[r2SCAN] La2Cu3AuAl4 (space group P-4m2, no. 115): Au 5d orbital occupancy per atom = 9.5, barycentre of the filled part of the Au 5d band referenced to the Fermi energy = -5.39 eV, Al 3p orbital occupancy per atom = 2.4, barycentre of the filled part of the Al 3p band referenced to the Fermi energy = -2.58 eV